Computed values

La2YO3 (space group P-3m1), +2.4% equibiaxial strain in (0001) by DFT-r2SCAN → lowest optical-branch frequency at the BZ center (negative for an imaginary mode) 105.1 cm⁻¹